Computed values

| crystal | symmetry | method | result |
|---|---|---|---|
| CaAu2Zn5 | Immm, orthorhombic | r2SCAN meta-GGA | real permittivity ε′ at 633 nm -17; ε2 at 633 nm 18 |
| Ta3NiB3 | Cmcm, orthorhombic | r2SCAN meta-GGA | Vzz(Ni) 3.79 ×10²¹ V/m²; EFG asymmetry parameter η at the Ni site 0.39; magnitude of the Ni quadrupole coupling constant 14.8 MHz; highest zero-field quadrupole resonance frequency of the Ni nuclei 7.61 MHz |